DFT results

Crystal, Symmetry, System, Theory, Remark, Work function [eV]
ThNiSi(110) surface, #109, 10.0 Å thick film, HSE06, -, 3.52
MgNi₂Si₂(100) surface, #139, 9.5 Å thick film, HSE06, -, 4.58
IrRhZnSi(110) surface, #216, 4.2 Å thick film, r2SCAN+D3(BJ)+SOC, -, 4.94
MgPd₂(001) surface, #62, 8.1 Å thick film, HSE06, -, 4.01
Ta₄Cr, -, "(100) film, roughly 7 Å in thickness, a {210} face of the cubic parent, outermost tantalum substituted with hafnium", SCAN+rVV10, -, 3.72
Ca₂AuBi(110) surface, #225, 7.9 Å thick film, HSE12, doubtful, 3.19
RhNi3Si2, Pmc21, "(110) surface, 9.6 Å film", LDA, -, 4.92
CdPSe2S, -, "Sb substituting for Se in a sheet, 1 in 12", WC, -, 5.38
Hf₃Au₂CuAl₃(101̄0) surface, #189, 17.5 Å thick film, HISS, -, 4.15
Cs₂TaBr₆(110) surface, #225, 3.8 Å thick film, SOGGA, -, 3.52
Fe₄Ir, -, "(110) film, roughly 9 Å in thickness, a {310} face of the cubic parent, outermost iron substituted with ruthenium", r²SCAN, doubtful, 4.24
Ti₂Pd₂In(100) surface, #127, 14.7 Å thick film, HSE06, -, 3.78
LaIrAl, P-62m, "(10-10) surface, 6.1 Å film", PBEsol, -, 2.78
Sc₃Rh₂Al(101) surface, #123, 12.3 Å thick film, HSE06, -, 3.46
Zr₆PdSe₂, -, "(10-10) film, around 13 Å in thickness, indices relative to the ordered structure's axes, outermost Zr exchanged for Ti", HISS, doubtful: this k-mesh is coarse for a metal, 3.20
Sr₂MgAu, -, "(110) film, around 8 Å in thickness, indices relative to the ordered structure's axes, outermost Au exchanged for Pt", LDA, -, 2.85
Au₂Al(001) surface, #141, 22.8 Å thick film, LDA, -, 4.57
Ti4RuPd, P4/mmm, "(110) surface, 4.3 Å film", r²SCAN, -, 4.26
SrRhZn, -, "(100) film, about 9 Å thick (on the ordered crystal's own axes), with Ru for the outermost Rh", HSE06, doubtful, 2.16
La2AsTe, R-3m, "(10-10) surface, 11.4 Å film", PBEsol, -, 3.37
Fe₂Pd₈Au, -, "(001) film, ~12 Å thick, indexed on the ordered crystal's axes", HSE12s, -, 4.55
Y₃NiAl₃Ge₂(101̄0) surface, #189, 17.9 Å thick film, PBEsol, -, 3.10
BaIrGeO₆(112̄0) surface, #149, 10.2 Å thick film, LDA, not the ground state; doubtful, 5.78
Mn₂Ga₂Se₅, -, "Si substituting for Ga (Si_{Ga}) in a sheet, Si doping level: 12.5%", HSEsol, not the ground state; doubtful: this k-mesh is coarse for a metal, 3.75